Crystal  Symmetry  System  Method  Remark  Formation energy from the elements [eV atom⁻¹]
SbBSe  R-3m, No. 166  -  RPA@r2SCAN  -  0.47
AgAlGeO₄  I-4, No. 82  33% unlike-species pairs, I-4 ordering  SCAN  doubtful: it includes the strain energy of another functional's geometry  -1.93
Mo₄Co₃Pt₃  P3m1, No. 156  -  PBEsol  -  0.08
V₂CrN  P6₃/mmc, No. 194  -  HSE06  doubtful: it includes the strain energy of another functional's geometry  -0.22